{"formula": "α-cristobalite SiO2(101) with 4.9 single silanols per nm²", "case": "band of the C-C stretch of CH bonded to two C and Hf (the lower in wavenumber of 2 such; 2 modes per cell) at the reacting site before the step O-Hf(C5H5)2Cl* + H2O → O-Hf(C5H5)2(OH)* + HCl (earlier: HfCp2Cl2 binds at O-H and loses Cl as HCl), 1.6 nm² cell", "xc": "r2SCAN+rVV10", "remark": "not checked against measurements", "infrared intensity per cell for polarization perpendicular to the surface [km/mol]": 2.0}
{"formula": "hydroxylated α-Al2O3(0001), with 15.3 bridging OH per nm²", "case": "band of the wag of CH2 bonded to C and Si (mixed with the rock of CH3 bonded to C; twist of CH2 bonded to C and Si; 2 modes per cell) at the reacting site after the step O-H* + Si(nPr)Cl3 → O-Si(nPr)Cl2* + HCl, 1.4 nm² cell", "xc": "r2SCAN+rVV10", "remark": "not checked against measurements; the product may have lower forms", "infrared intensity per cell for polarization perpendicular to the surface [km/mol]": 5.4}
{"formula": "uncovered (110) face of molybdenum", "case": "band of the antisymmetric C-H stretch of CH3 bonded to In and Mo (one mode per cell) at the reacting site after the step InMe3 → InMe2* + Me*, 1.1 nm² cell", "xc": "rev-vdW-DF2", "remark": "not checked against measurements; the product may have lower forms", "infrared intensity per cell for polarization perpendicular to the surface [km/mol]": 0.2}
{"formula": "uncovered (111) face of rhodium", "case": "band of the C-O stretch of CO bonded to Ni (one mode per cell) at the reacting site after the step Ni(CO)4 → Ni(CO)3* + CO*, 1.0 nm² cell", "xc": "r2SCAN+rVV10", "remark": "not checked against measurements; the product may have lower forms", "infrared intensity per cell for polarization perpendicular to the surface [km/mol]": 480}